{"formula": "Sr2Zn4InGa3", "sg": "P-4m2", "xc": "r2SCAN meta-GGA", "bulk modulus [GPa]": 57}
{"formula": "Cs3NaOs2O9", "sg": "P6_3/mmc, #194", "xc": "r2SCAN meta-GGA", "mean electron effective mass [m_e]": 17.00}